Computed values

Compound & Symmetry & Case & Method & Result \\
\hline
trigonal LiSc$_{2}$O$_{3}$ & P-3m1, #164 & spin-orbit: if heavy & r2SCAN with the coupling to phonons & Sommerfeld coefficient γ in r2SCAN, with any correction for spin-orbit coupling 7.82 mJ/(mol K²) \\
tetragonal Zr$_{4}$O$_{5}$N$_{2}$ & I4cm, #108 & - & Boltzmann equation in r2SCAN & share of the lattice thermal conductivity that is tunnelling between modes at 300 K by the Boltzmann equation in r2SCAN 16.55 %; ratio of the best direction's lattice thermal conductivity to the worst's at 300 K by the Boltzmann equation in r2SCAN 1.07; lattice thermal conductivity in its worst direction at 300 K by the Boltzmann equation in r2SCAN 6.53 W/(m K); mean width of the phonons, as a share of their frequency, at 300 K by the Boltzmann equation in r2SCAN 2.70 %; mean lattice thermal conductivity at 300 K by the Boltzmann equation in r2SCAN 6.68 W/(m K); mean lattice thermal conductivity in r2SCAN at 300 K in grains of 20 nm 2.7 W/(m K) \\
Cs2ZnSn & Cmcm & - & evGW0 from r2SCAN & least direct gap by evGW0 1.33 eV \\
rhombohedral CuIrO$_{2}$ & R-3m, #166 & - & HSE06 & calculated band gap 2.47 eV \\